First-principles data

crystal; symmetry; system; theory; remark; result
Ag2CuAl4; Imm2; (010) surface, slab thickness = 9.6 Å; r²SCAN; doubtful; electronic density of states near the Fermi level (within about 0.2 eV) 0.383 states/eV per atom
YPdTl; P31m; Au dopant on a Tl site (Au_Tl), 1-in-9 replacement; GGA-PBEsol; -; ΔE_sub -0.32 eV
InAu2Bi; Pm; -; r²SCAN; -; electronic density of states near the Fermi level (within about 0.4 eV) 0.373 states/eV per atom
chalcopyrite MgSiP2; -; Sn dopant on a Mg site (Sn_Mg), 1-in-10 replacement; r²SCAN+D3(BJ)-ATM; -; ΔE_sub 3.01 eV
ThFe2Si2; I4/mmm; (100) surface, slab thickness = 4.0 Å; GGA-PBEsol; -; "mean nearest-neighbour distance 2.372 Å; slab thickness between the outermost nuclei 2.730 Å; minimum interatomic distance 2.336 Å"
VCr3Al5; Imm2; -; PET-OMat-S (machine-learned potential); doubtful: the cell and its end members may not have kept one structure; mixing energy relative to V4Al5 and Cr4Al5 in the I4/mmm structure 4.555 meV per atom
RbSnCl3; Amm2; (010) surface, slab thickness = 11.4 Å; PBEsol+D3; doubtful: the cells may differ in a second way, such as a distortion that only some of them made, so their differences needn't come from the stated change; electron affinity (EA) 3.15 eV
MgMnVP2O8F2; P-1; -; GGA-PBEsol; -; max. atomic spin moment ms 3.836 Bohr magnetons
Mn2Ga5; P4/mbm; (100) surface, slab thickness = 13.0 Å; BEEF-vdW; -; "electronic density of states near the Fermi level (within about 0.2 eV) 0.457 states/eV per atom; degree of spin polarisation around EF -12.74 %; max. atomic spin moment ms 3.120 Bohr magnetons"
La8PtAu2; C2/m; -; HSE; -; electronic density of states near the Fermi level (within about 0.4 eV) 0.766 states/eV per atom
CdSn4Se5; I4; -; MN15; -; "calculated widest band gap in the vicinity of the Fermi level 1.500 eV; calculated energy of the lowest unoccupied state relative to the highest occupied state 1.500 eV"
ZrV4Ru5; P4/mmm; (110) surface, slab thickness = 6.3 Å; optB88-vdW; -; work function Φ 4.32 eV
URuSb; P-62m; Ir substituting for Ru (next to 3 Sb and 6 U), 1 in 9; r²SCAN; doubtful: it includes the strain energy of another functional's geometry; ΔE_sub -0.54 eV
RbNa2Cu3P2; R-3m; neutral P monovacancy (V_P), supercell size: 32 atoms; HSE; -; "calculated widest band gap in the vicinity of the Fermi level 1.311 eV; calculated energy of the lowest unoccupied state relative to the highest occupied state 0.000 eV"
ordered Hf0.75Ti0.25Bi; Pmmn; nanosheet, 1-layer-thick film; r²SCAN+D3(BJ); doubtful; electronic density of states near the Fermi level (within about 0.2 eV) 0.490 states/eV per atom
ScHfAg; Pnma; (010) surface, slab thickness = 9.5 Å; WC; -; electronic density of states near the Fermi level (within about 0.2 eV) 1.123 states/eV per atom